Computed values

Task: estimate the PET-OMat-S (machine-learned potential) result for Mo$_5$B$_2$As in No. 140.
Answer: formation energy -0.28 eV atom⁻¹